DFT results

GaNiCa (No. 62) by r²SCAN → field gradient Vzz (Ca) 1.37 ×10²¹ V/m², field gradient's asymmetry (Ca) 0.13, quadrupole coupling size (Ca) 1.35 MHz, highest NQR line (Ca) 0.289 MHz, field gradient Vzz (Ni) 1.88 ×10²¹ V/m², field gradient's asymmetry (Ni) 0.04
CoAc3O6 (No. 36) by r²SCAN+U → field gradient Vzz (Co) -12.3 ×10²¹ V/m², field gradient's asymmetry (Co) 0.97, quadrupole coupling size (Co) 125 MHz, highest NQR line (Co) 24.1 MHz
BiSn2Pt9 (No. 123) by r²SCAN → field gradient Vzz (Sn) -1.83 ×10²¹ V/m², field gradient's asymmetry (Sn) 0.00, field gradient Vzz (Bi) 11.9 ×10²¹ V/m², field gradient's asymmetry (Bi) 0.00, quadrupole coupling size (Bi) 121 MHz, highest NQR line (Bi) 20.2 MHz
WPd6Cu (P4/mmm) by r²SCAN → field gradient Vzz (W) -0.42 ×10²¹ V/m², field gradient's asymmetry (W) 0.00, field gradient Vzz (Cu) 1.06 ×10²¹ V/m², field gradient's asymmetry (Cu) 0.00, quadrupole coupling size (Cu) 5.62 MHz, highest NQR line (Cu) 2.81 MHz
Y3TlO6 (No. 148) by r²SCAN → field gradient Vzz (Y) -7.60 ×10²¹ V/m², field gradient's asymmetry (Y) 0.62
Au2Ag2Mg3 (No. 12) by r²SCAN → field gradient Vzz (Ag) -2.06 ×10²¹ V/m², field gradient's asymmetry (Ag) 0.12
Ca4Ni3Cu (Pmm2) by r²SCAN → field gradient Vzz (Cu) 2.80 ×10²¹ V/m², field gradient's asymmetry (Cu) 0.90, quadrupole coupling size (Cu) 14.9 MHz, highest NQR line (Cu) 8.37 MHz
Tl3SbO7 (Cmcm) by r²SCAN → field gradient Vzz (Sb) 6.20 ×10²¹ V/m², field gradient's asymmetry (Sb) 0.39, quadrupole coupling size (Sb) 81.3 MHz, highest NQR line (Sb) 23.7 MHz
Mg5Sc2Y (No. 139) by r²SCAN → field gradient Vzz (Y) -3.57 ×10²¹ V/m², field gradient's asymmetry (Y) 0.00, field gradient Vzz (Sc) 1.12 ×10²¹ V/m², field gradient's asymmetry (Sc) 0.00, quadrupole coupling size (Sc) 5.98 MHz, highest NQR line (Sc) 1.28 MHz
GaPd6Fe2 (No. 69) by r²SCAN → field gradient Vzz (Fe) 2.22 ×10²¹ V/m², field gradient's asymmetry (Fe) 0.25, field gradient Vzz (Ga) -0.10 ×10²¹ V/m², field gradient's asymmetry (Ga) 0.87, quadrupole coupling size (Ga) 0.410 MHz, highest NQR line (Ga) 0.229 MHz
ordered Zr0.5Ti0.5Sb0.5P0.5 (No. 186) by r²SCAN → field gradient Vzz (P) 0.71 ×10²¹ V/m², field gradient's asymmetry (P) 0.00
InPdZr (No. 194) by r²SCAN → field gradient Vzz (Zr) -0.57 ×10²¹ V/m², field gradient's asymmetry (Zr) 0.00, quadrupole coupling size (Zr) 2.42 MHz, highest NQR line (Zr) 0.727 MHz, field gradient Vzz (Pd) 6.09 ×10²¹ V/m², field gradient's asymmetry (Pd) 0.00
Y4GePTe2 (P2/m) by r²SCAN+rVV10 → field gradient Vzz (Ge) 0.86 ×10²¹ V/m², field gradient's asymmetry (Ge) 0.52, quadrupole coupling size (Ge) 4.07 MHz, highest NQR line (Ge) 0.664 MHz, field gradient Vzz (P) -0.49 ×10²¹ V/m², field gradient's asymmetry (P) 0.67
C9H15NO8 (No. 4) by r²SCAN+rVV10 → field gradient Vzz (N) -2.44 ×10²¹ V/m², field gradient's asymmetry (N) 0.91, quadrupole coupling size (N) 1.21 MHz, highest NQR line (N) 1.18 MHz
Sr2CuRh3O8 (Cm) by r²SCAN+U → field gradient Vzz (Cu) -7.47 ×10²¹ V/m², field gradient's asymmetry (Cu) 0.02, quadrupole coupling size (Cu) 39.8 MHz, highest NQR line (Cu) 19.9 MHz
ZnBa3Si2 (No. 14) by r²SCAN → field gradient Vzz (Zn) -13.5 ×10²¹ V/m², field gradient's asymmetry (Zn) 0.07, quadrupole coupling size (Zn) 39.7 MHz, highest NQR line (Zn) 11.9 MHz
BaSeCl (Immm) by r²SCAN+rVV10 → field gradient Vzz (Cl) -0.71 ×10²¹ V/m², field gradient's asymmetry (Cl) 0.68, quadrupole coupling size (Cl) 1.40 MHz, highest NQR line (Cl) 0.750 MHz
C12H20N10O6Zn (No. 2) by r²SCAN+rVV10 → field gradient Vzz (Zn) -4.10 ×10²¹ V/m², field gradient's asymmetry (Zn) 0.19, quadrupole coupling size (Zn) 12.1 MHz, highest NQR line (Zn) 3.60 MHz
Mn3O5F (No. 2) by r²SCAN+U → field gradient Vzz (F) 10.5 ×10²¹ V/m², field gradient's asymmetry (F) 0.93
MnP-type PtGe (Pnma) by r²SCAN → field gradient Vzz (Ge) -7.51 ×10²¹ V/m², field gradient's asymmetry (Ge) 0.96, quadrupole coupling size (Ge) 35.6 MHz, highest NQR line (Ge) 5.47 MHz
Ca5Si2Bi2 (No. 64) by r²SCAN+rVV10 → field gradient Vzz (Si) -1.02 ×10²¹ V/m², field gradient's asymmetry (Si) 0.72, field gradient Vzz (Bi) 20.6 ×10²¹ V/m², field gradient's asymmetry (Bi) 0.11, quadrupole coupling size (Bi) 210 MHz, highest NQR line (Bi) 35.0 MHz
bismuth orthoborate (BiBO3) (No. 160) by r²SCAN → field gradient Vzz (Bi) -34.3 ×10²¹ V/m², field gradient's asymmetry (Bi) 0.00, quadrupole coupling size (Bi) 350 MHz, highest NQR line (Bi) 58.3 MHz, field gradient Vzz (B) 3.22 ×10²¹ V/m², field gradient's asymmetry (B) 0.00
InAu2Mg7 (No. 139) by r²SCAN → field gradient Vzz (In) -2.23 ×10²¹ V/m², field gradient's asymmetry (In) 0.00, quadrupole coupling size (In) 41.7 MHz, highest NQR line (In) 6.94 MHz
Cs2CuPdO4 (Amm2) by r²SCAN+U → field gradient Vzz (Cu) -8.54 ×10²¹ V/m², field gradient's asymmetry (Cu) 0.18, quadrupole coupling size (Cu) 45.4 MHz, highest NQR line (Cu) 22.8 MHz